## amorphous SiO₂ with 4.1 OH/nm², reaction O-H* + Ru(acac)2(CO)2 → O-Ru(acac)(CO)2* + Hacac (Ru(acac)2(CO)2 = bis(acetylacetonato)dicarbonylruthenium) at a full inhibitor layer of bis(dimethylamino)dimethylsilane (bound by SiMe2(NMe2)2 + H* → SiC4H12N* + C2H7N; 2.1 per nm²), less one molecule per cell,, 1.45 nm² cell
r²SCAN+rVV10 results
remark: one patch of a glass that a learned potential made; the reference layer relaxed to a lower form; the slab has a lower form
Bader partial charge on the reacting H atom in the transition-state structure: 0.66 e
Bader partial charge on the reacting Ru atom in the transition-state structure: 1.39 e

## amorphous Al₂O₃ with 7.2 OH/nm², reaction O-H* + MoO2Cl2 → O-MoO2Cl* + HCl at a full inhibitor layer of CF3COOH (bound by CF3COOH + OH* → C2O2F3* + H2O; 3.6 per nm²), 1.11 nm² cell
r²SCAN+rVV10 results
remark: an unconfirmed saddle; one patch of a glass that a learned potential made; the slab has a lower form
Bader partial charge on the reacting H atom in the transition-state structure: 0.45 e
Bader partial charge on the reacting Mo atom in the transition-state structure: 2.58 e
Bader partial charge on the reacting Cl atom in the transition-state structure: -0.45 e

## clean Mo(110), reaction HCOOH → O2CH* + H* (by O-H scission), 1.12 nm² cell
r²SCAN+rVV10 results
Bader partial charge on the reacting H atom in the transition-state structure: 0.11 e

## hydroxylated monoclinic ZrO₂(1̄11) with 4.5 bridging OH nm⁻², reaction C2H3O2* + H2O → AcOH + OH* at a full inhibitor layer of acetic acid (bound by AcOH + OH* → C2H3O2* + H2O; 4.5 per nm²), 1.33 nm² cell
r²SCAN+rVV10 results
remark: the saddle may be that of another motion
Bader partial charge on the reacting H atom in the transition-state structure: 0.64 e

## bare Cu(111), reaction C2H3O2* + H2O → AcOH + OH* at a full inhibitor layer of acetic acid (bound by AcOH → C2H3O2* + ½ H2; 6.7 per nm²), 1.48 nm² cell
r²SCAN+rVV10 results
Bader partial charge on the reacting H atom in the transition-state structure: 0.66 e

## anatase TiO₂(001) surface hydroxylated with 4.7 singly coordinated (terminal) OH per nm², reaction O-H* + InMe3 → O-InMe2* + CH4 (first ligand exchange), 1.28 nm² cell
r²SCAN+rVV10 results
q_Bader of the reacting H atom at the TS: 0.53 e
q_Bader of the reacting In atom at the TS: 1.35 e
q_Bader of the reacting C atom at the TS: -0.48 e

## amorphous HfO2 with 6.7 OH per nm², reaction O-H* + Hf(NMe2)4 → O-Hf(NMe2)3* + HNMe2 (Hf(NMe2)4 = tetrakis(dimethylamido)hafnium) at a full inhibitor layer of bis(dimethylamino)dimethylsilane (bound by SiMe2(NMe2)2 + H* → SiC4H12N* + C2H7N; 1.7 per nm²), less one molecule per cell,, 1.19 nm² cell
r²SCAN+rVV10 results
remark: one patch of a glass that a learned potential made; other bonds change too
Bader partial charge on the reacting H atom in the transition-state structure: 0.57 e
Bader partial charge on the reacting Hf atom in the transition-state structure: 2.50 e
Bader partial charge on the reacting N atom in the transition-state structure: -1.21 e

## amorphous Si₂N₂O functionalized with NH₂ at 1.7/nm², OH at 3.4/nm² and NH at 3.4/nm², reaction N-H* + HfCp(NMe2)3 → N-Hf(C5H5)(NMe2)2* + HNMe2 (HfCp(NMe2)3 = (cyclopentadienyl)tris(dimethylamido)hafnium), 1.18 nm² cell
r²SCAN+rVV10 results
remark: one patch of a glass that a learned potential made; the slab has a lower form
Bader partial charge on the reacting H atom in the transition-state structure: 0.48 e
Bader partial charge on the reacting Hf atom in the transition-state structure: 2.39 e